Computed values

When Sr2SSe (R-3m, no. 166) is calculated with DFT (LDA) (remark: doubtful: it includes the strain energy of another functional's geometry), the relative energy vs. the P4/mmm polymorph is -8.80 meV/atom.
We ran WC on MgZnO2 (magnesium zinc oxide) (R-3m, no. 166) (remark: doubtful: it includes the strain energy of another functional's geometry) and found that its relative energy vs. the P4/mmm polymorph is 5.78 meV/atom.